Calculated properties

CuHfZn (space group No. 157), cadmium substitutional on copper (next to 6 Hf and 3 Zn), sublattice concentration 1/9 | r2SCAN | lattice constant a 6.766 Å | lattice constant c 3.626 Å | mean distance from the doped site to its 9 nearest neighbours 2.780 Å | change in volume per atom 2.344 %
CuGa2Sc2 (space group No. 12) | r2SCAN | lattice constant a 9.935 Å | lattice constant b 4.128 Å | lattice constant c 9.760 Å
MnPtGe (space group P-6m2) | PBEsol | lattice constant a 4.235 Å | lattice constant c 2.830 Å | density 12.19 g/cm³ | mean distance to the nearest neighbour 2.572 Å | shortest distance between two atoms 2.445 Å
MgCu2SiSTe3 (space group Cm) | r2SCAN | lattice constant a 14.01 Å | lattice constant b 16.85 Å | lattice constant c 8.412 Å
Ba2O5Ti2 (space group No. 123), hafnium substitutional on titanium, sublattice concentration 1/8 | r2SCAN | lattice constant a 3.997 Å | lattice constant c 8.196 Å | mean distance from the doped site to its 5 nearest neighbours 2.053 Å | change in volume per atom 1.552 %
HgLi2SnTe4 (space group No. 121), antimony substitutional on tin, sublattice concentration 1/4 | r2SCAN | lattice constant a 6.433 Å | lattice constant c 12.84 Å | mean distance from the doped site to its 4 nearest neighbours 2.859 Å | change in volume per atom 0.742 %
As4HgMgSi2 (space group No. 82), selenium substitutional on arsenic, sublattice concentration 1/20 | r2SCAN | lattice constant a 5.922 Å | lattice constant c 10.90 Å | mean distance from the doped site to its 4 nearest neighbours 2.631 Å | change in volume per atom 0.875 %
FeBi2 (space group I4/mcm) | PBEsol | lattice constant a 6.892 Å | lattice constant c 5.606 Å | density 11.82 g/cm³ | mean distance to the nearest neighbour 2.889 Å | shortest distance between two atoms 2.803 Å
As2LaPd7 (space group No. 139) | r2SCAN | lattice constant a 4.170 Å | lattice constant c 20.23 Å | density 9.755 g/cm³ | mean distance to the nearest neighbour 2.610 Å | shortest distance between two atoms 2.514 Å
CuLaRuY (space group No. 216) | r2SCAN | lattice constant a 7.015 Å | density 7.550 g/cm³ | mean distance to the nearest neighbour 3.038 Å | shortest distance between two atoms 3.038 Å
delafossite CuInO2 (space group No. 166), iron substitutional on indium, sublattice concentration 1/7 | r2SCAN | lattice constant a 3.273 Å | lattice constant c 17.34 Å | mean distance from the doped site to its 6 nearest neighbours 2.063 Å | change in volume per atom -2.534 %
GaInNi6 (space group No. 123) | PBEsol | lattice constant a 3.626 Å | lattice constant c 7.145 Å | density 9.488 g/cm³ | mean distance to the nearest neighbour 2.494 Å | mean distance from Ga to its 12 nearest neighbours 2.502 Å
wurtzite CdSe (space group P63mc), Te substituting for Cd, 1 in 18 | r2SCAN | lattice constant a 4.338 Å | lattice constant c 7.215 Å | mean distance from the doped site to its 4 nearest neighbours 2.966 Å | change in volume per atom 1.825 %
InPd2RhSc4 (space group No. 166), lithium substitutional on palladium, sublattice concentration 1/8 | r2SCAN | lattice constant a 4.737 Å | lattice constant c 23.18 Å | mean distance from the doped site to its 14 nearest neighbours 3.112 Å | change in volume per atom 0.540 %
FIrS (space group No. 160), selenium substitutional on sulfur, sublattice concentration 1/16 | r2SCAN+D3(BJ) | lattice constant a 3.349 Å | lattice constant c 14.73 Å | mean distance from the doped site to its 3 nearest neighbours 2.352 Å | change in volume per atom 0.632 %
AlB4Ga3N8 (space group No. 156), silicon substitutional on boron (site 2 of 4), 25% Si-doped | r2SCAN | lattice constant a 2.905 Å | lattice constant c 19.59 Å | change in volume per atom 5.300 %